Simulation summary

formula, space group, theory, E_form [eV/atom]
trigonal Ag5Re3O12, P321, r2SCAN, -1.15
orthorhombic KAuO2, Cmcm, r²SCAN+rVV10, -0.91
rhombohedral PaOF3, R-3c, r2SCAN, -3.98
hexagonal Ca2Pt9Be4B2, P6/mmm, PBE, -0.67